A neutral P vacancy defect (v_P) (next to 4 In) in ordered In0.8Al0.2P0.4Sb0.6 (P1, no. 1) (30-atom supercell) was studied in HSE06, where its computed occupied-unoccupied gap equals 0.000 eV. Hf substituting for Cu in stannite Cu2ZnGeSe4 (I-42m) (1 in 8) was studied in PBEsol, where its computed occupied-unoccupied gap equals 0.000 eV. indium gallium arsenide (InGa6As7) (Cm, no. 8) was studied in LDA, where its computed occupied-unoccupied gap equals 0.000 eV. Within PBEsol, a neutral Ga self-interstitial (Ga_i) in GaIn5P2Sb4 (Pmm2, no. 25) (24-atom supercell) is found to have a computed occupied-unoccupied gap of 0.000 eV. Within HSE06+D3(BJ), Sb substituting for Sn (Sb_Sn) in titanium tin selenide (TiSnSe4) (P-3m1, no. 164) (1-in-6 replacement) is found to have a computed occupied-unoccupied gap of 0.000 eV. Cu substituting for Mg (site 2 of 2) in Mg5Zn3O8 (I4/mmm) (1 in 10) was studied in HISS, where its computed occupied-unoccupied gap equals 4.098 eV, its total spin moment m_s of the cell equals 1 Bohr magnetons and its maximum local spin moment equals 0.780 Bohr magnetons. Sb substituting for Se (Sb_Se) in wurtzite magnesium selenide (1-in-24 replacement) was studied in DSH, where its computed occupied-unoccupied gap equals 1.992 eV, its total spin moment m_s of the cell equals 1 Bohr magnetons and its maximum local spin moment equals 0.468 Bohr magnetons. Se substituting for O in cubic antiperovskite Ca3GeO (Pm-3m) (1 in 8) was studied in LDA, where its computed occupied-unoccupied gap equals 0.000 eV. Ba2CuWO6 (I4/mmm) was studied in HSE06, where its computed occupied-unoccupied gap equals 2.981 eV and its maximum local spin moment equals 0.777 Bohr magnetons. Within HSE06, Mo substituting for Mn (Mo_Mn) in ytterbium manganese antimonide (YbMnSb2) (P4/nmm, no. 129) (1-in-8 replacement) (remark: 4f levels left out) is found to have a computed occupied-unoccupied gap of 0.000 eV. Within r²SCAN+rVV10, Hg substituting for Al (Hg_Al) in strontium aluminum niobate (Sr2AlNbO6) (Fm-3m, no. 225) (1-in-4 replacement) is found to have a computed occupied-unoccupied gap of 0.000 eV. Zn substituting for Sn (Zn_Sn) in Sr-Sn compound SrSn2 (P-3m1, no. 164) (1-in-18 replacement) was studied in rev-vdW-DF2, where its computed occupied-unoccupied gap equals 0.000 eV. Within r2SCAN, Se substituting for Sb (Se_Sb) (site 3 of 3) in AlGa6As4Sb3 (Cm, no. 8) (1-in-9 replacement) is found to have a computed occupied-unoccupied gap of 0.000 eV. Within r2SCAN, a neutral Te-on-Ag antisite defect (Te_Ag) in silver mercury tin telluride (Ag2HgSnTe4) (I-42m, no. 121) (32-atom supercell) is found to have a computed occupied-unoccupied gap of 0.000 eV. In3CuP2Te2 (P-4m2, no. 115) was studied in optB88-vdW, where its computed occupied-unoccupied gap equals 0.000 eV. A neutral O vacancy defect (Va_O) (2-fold site) in magnesium pyrovanadate (Mg2V2O7) (C2/m, no. 12) (33-atom supercell) was studied in PBEsol, where its computed occupied-unoccupied gap equals 0.483 eV.